Computed values

* monoclinic LiBiCl$_4$ [P2$_1$/c, No. 14]: r2SCAN heat of formation -1.5 eV atom⁻¹